With DFT-LDA, we obtain for Pt₂SnS₃Se₃ [P3m1] (-2.4% biaxial strain in the (0001) plane, other dimensions held) an electron effective mass of 0.46 m_e.

Calculations on Zn₄RhY [F4̄3m] with DFT (PBEsol) yield an electron effective mass of 0.81 m_e.

Calculations on C₁₄H₈N₂Se₃ [Pca2₁] (at 4 GPa) with rVV10 yield an electron effective mass of 2.17 m_e.

Calculations on carbon monoxide [Pnma] with BEEF-vdW yield an electron effective mass of 1.69 m_e.

With DFT (PBEsol), we obtain for NiSrSO₆ [P312] (+1% biaxial strain in the (0001) plane) an electron effective mass of 2.55 m_e.

With DFT (PBEsol), we obtain for GaMnInBr₆ [P312] (remark: doubtful) an electron effective mass of 0.55 m_e.

Experiment gives unstrained WO3 (P21/c) an electron mass of 0.9 m_e (298 K, approximate value). With r2SCAN meta-GGA, we obtain for WO3 [P-421m] (+1% biaxial strain in the (110) plane) (remark: doubtful) an electron effective mass of 0.36 m_e.

Calculations on CH₆BF₄N₃ [R3m] (at 2 GPa) with DFT-LDA yield an electron effective mass of 2.02 m_e.

With r2SCAN meta-GGA, we obtain for LuMg₂SbO₆ [R3] (on the lattice of Mg2ScSbO6) an electron effective mass of 0.44 m_e.

Calculations on Al₅In₂P₃As₄ [R3m] (at 1 GPa) with SCAN yield an electron effective mass of 0.33 m_e.

Calculations on Al₄In₂As₅Sb [P3m1] with TASK yield an electron effective mass of 0.14 m_e.

With r²SCAN+SOC, we obtain for sodium hexafluoroantimonate [Fm3̄m] an electron effective mass of 0.89 m_e.